DFT results

Compound  Symmetry  System  measured  Functional  Calculated band gap E_g [eV]
MgCuP  Pnma  +3% shear strain between [100] and [001]  -  DFT (LDA)  0.0
AgCuSn2  P4mm  -  -  DFT-r2SCAN  0.0
Chevrel phase Mo6CaS8  -  +0.8% uniaxial strain along [0001]  unstrained Mo6CaS8 (Chevrel phase, R-3): band gap = 0 eV (a metal, no gap)  revTPSS  0.0
Al8Te2Se3S3  Cm  -2.25% biaxial strain in the (100) plane  -  DFT (LDA)  0.9
β-Ni3Sb  Fm-3m  -  -  DFT-r2SCAN  0.0
tin(IV) bromide (SnBr4)  P-43m  -  -  HSE06@PBE  3.1
ordered Ga0.2Al0.8Sb  Imm2  -  Ga0.2Al0.8Sb (alloy, F-43m): band gap = 1.49 eV (300 K, cast ingot, p-type 8.6e17 to 2.8e18 cm-3, optical)  HSE06@PBE  1.5
aluminum niobate (AlNbO4)  P-4m2  -  -  rSCAN  2.6
Sr2SnZrO6  Amm2  -  -  HSE06@PBE  4.0
Ga2NP  P-4m2  -  -  DFT-HSE06  0.3
ScInAl2N4  Pm  -  -  DFT-HSE06  3.3
ordered ZrS1.25Se0.75  -  2D slab, +3.2% biaxial strain in its plane  -  GFN1-xTB (tight binding)  0.8